DFT results

the aqueous cleavage of the Si-O bond of Si(OH)3-OH by H3PO4, 3 further explicit waters, etchant at 1 mol/L, associative path
functional: DLPNO-CCSD(T)/CBS//B3LYP-D4 plus ωB97M-V/SMD solvation
remark: this method missed its lab check
ΔG(separated reactants → product complex) at 25 °C: 17.6 kJ/mol

slab model of the orthorhombic Pca21 HfO<sub>2</sub> (011) surface (free-standing, 8 cation layers), polar axis c, at -3% biaxial strain, with 1 × (OH⁻ added on the positive face and H⁺ added on the negative face) per 35 Å² cell
functional: r2SCAN+rVV10
remark: not checked against measurements; it may have no barrier to the lower form; sensitive to the arrangement of H; only metastable; the k-mesh can miss a band edge
χ (bulk CBM, P⁺ surface): 2.24 eV
bulk-referenced electron affinity (negative polarization face): 1.57 eV

third transition state in the aqueous cleavage of the Si-N bond of Si(NH2)3-N(SiH3)2 (a cluster model of silicon nitride) by water (helped by H2PO4⁻), 3 further explicit waters, etchant at 1 mol/L, associative path; at this point: H transfer
functional: ωB97M-V/SMD//B3LYP-D4
Wiberg bond order between the central Si and the leaving N: 0.56
charge of the central Si in Knizia's intrinsic atomic orbital scheme: 1.70 e
IAO charge q(N) of the leaving atom: -1.21 e

CH<sub>2</sub>C(C)C(C)CH<sub>2</sub>O on Ru(0001) with 11.8 preadsorbed O atoms per nm², 1.02 nm² cell
functional: rev-vdW-DF2
remark: this method missed its lab check on clean surfaces
formation energy referenced to gas-phase CH<sub>4</sub>, H<sub>2</sub>O and H<sub>2</sub>: 9.20 eV
weakening of adsorption relative to the clean surface (positive if weaker): 3.34 eV